Computed values

We ran RPBE on the NiAl(110)-supported W_3 cluster (bare support) (most stable structure located, not reacted with the substrate) (remark: the same calculation in r2SCAN+rVV10 missed its lab check) and found that its binding energy per atom against isolated adatoms (positive if bound) is 1.54 eV, its energy to detach one atom as an isolated adatom is 2.82 eV, its energy per atom relative to the bulk metal is 2.38 eV and its binding energy per atom against free atoms (positive if bound) is 5.27 eV.

We ran rev-vdW-DF2 on the reaction Ru(chd)(CO)3* → Ru(CO)3* + chd* on Ru(10-15) precovered with 5.9 NH per nm² (1.69 nm² cell, chd: 1,3-cyclohexadiene) (remark: this method missed its lab check on clean surfaces' barriers; the layer rearranges into a higher form than its reference, and a lower one may exist; the search may have missed a lower arrangement of the layer; the clean surface was searched harder than the layer; DFT didn't follow the whole path; it binds differently on the clean surface; the clean surface's value is doubtful) and found that its energy of the transition state less that on the clean surface, both relative to the gas is 1.96 eV.

When one Ne atom in vitreous InGaZnO4 (at one cell's bottleneck, in a ring of 2 Ga, 1 In, 2 Zn and 5 O atoms, centred 0.91 Å from the nearest atom of the undisturbed glass, closest contact Ne to Zn 2.15 Å, at the transition state) is calculated with r2SCAN+rVV10 (remark: a learned potential made the glass; bonds of the glass change; the top is approximate, as no saddle converged), the harmonic wavenumber of the guest with the glass held still (highest mode) is 370 cm-1 and the harmonic wavenumber of the guest with the glass held still (2nd highest mode) is 180 cm-1.

We ran r2SCAN+rVV10 on a single Rh atom adsorbed on monolayer MoSe2 and found that its distance to the nearest Se atom (at the easiest hop's saddle) is 2.39 Å, its height above the clean surface's outermost atom (at the easiest hop's saddle) is 1.76 Å, its Bader charge (at the easiest hop's saddle) is 0.11 e and its magnitude of its Hirshfeld spin moment (at the easiest hop's saddle) is 0.78 μB.

When a Cr_La center in hexagonal lanthanum oxide (charge +1, spin 1, about C3v symmetry, nucleus: La with 7 O at 2.33 to 2.69 Å, 3.38 Å from the atom with the most spin, mean of 3 alike) is calculated with DFT-HSE06, the net spin on the atom (in its Voronoi cell) is 0.003 electrons, the net s spin on the atom (in its PAW sphere) is 0.001 electrons, the net p spin on the atom (in its PAW sphere) is 0.001 electrons and the net d spin on the atom (in its PAW sphere) is 0.001 electrons.

When the band of the rock of GeH3 bonded to Si (mixed with the motion of the slab's own bonds; 2 modes per cell) at the reacting site after the step Ge2H6(g) → GeH3* + GeH3* (at the two atoms of one dimer (bare Si and bare Sn)) on (2×1) Si(001) with H termination everywhere else (supercell cross-section 2.4 nm²) is calculated with rev-vdW-DF2 (remark: not checked against measurements; the product may have lower forms), the infrared intensity (per cell, field normal to the surface) is 1.5 km/mol.

When the reaction AlH3* + CuCl* → AlH3Cl* + Cu* on Al/Cu-terminated θ-CuAl2(101) is calculated with rev-vdW-DF2 (remark: this method missed its lab check), the activation barrier from the separately adsorbed reactants is 0.26 eV.

We ran r2SCAN ΔSCF on r2SCAN+rVV10 geometries on a C atom (bonded to 3 H and Al, and to Al of the surface; one of 2 alike) of intact adsorbed AlMe3 on partially F-terminated AlN(0001) (three F to every four top Al atoms) (at a coverage of 1.00/nm²) (remark: its lab check passed, but had no case like this; the slab has an unscreened polarization field; the slab's own field lowers the top's lines by roughly 0.55 eV against the substrate's; a bond of the surface opens) and found that its core-level C 1s binding energy (from the vacuum level of the adsorbate-free surface, calibrated to one measured line) is 290.08 eV.

We ran DD-RSH-CAM on a Pb_Zn center in zinc-blende ZnTe (remark: a further charge may be stable) and found that its highest stable charge is 2 e.

When layered hexagonal (held flat) AlN with Ca on 8.33% of the cation sites and Hf on 8.33% of the cation sites (clamped to the wurtzite phase's (0001) plane at +3% biaxial strain, one quasi-random Al40Ca4Hf4N48 cell) is calculated with HSE06 on r2SCAN+rVV10 geometries (remark: this method missed its lab check), the theoretical band gap (counting any defect levels) is 3.00 eV.

We ran DFT-r2SCAN on the (C_As + H_i) complex in zinc-blende boron arsenide (charge -1, C3v symmetry, local vibrational mode: the 5th highest of 7 found about its light atoms, in a phonon gap) (remark: further local modes may be missing) and found that its share of the mode's kinetic energy (on a B 1.21 Å from the defect's H) is 0.69, its share of the mode's kinetic energy (on the defect's C) is 0.08 and its share of the mode's kinetic energy (on the defect's H) is 0.08.

When the abstraction Ga(C2H5)3(g) + O(g) → Ga(CH3CH)(C2H5)2(g) + OH(g) is calculated with r2SCAN-D4//ωB97X-D3(BJ) (remark: the same calculation in ωB97M-V missed its lab check on activation energies; the saddle lies below the separated products), the activation enthalpy at 298 K (from separated reactants, triplet path) is -147.4 kJ/mol.